Th4CdCu (No. 97) by SevenNet-0 (machine-learned potential) => alloy formation enthalpy from the I4/mcm parent compounds Th2Cu and Th2Cd 31.74 meV/atom